Calculated properties

parallel bilayer of BN in Ab Ab stacking, anion sites in capitals, lowest plane first, at a biaxial strain of -1% | rev-vdW-DF2 (remark: not checked against measurements; sensitive to the choice of valence shells) | energy relative to Ab Bc stacking: 25.09 meV per unit cell | interlayer separation measured between the facing planes of atoms: 3.552 Å